Computed values

[r2SCANh] triclinic PbTi7(CO3)16 (P-1): formation energy = -1.88 eV per atom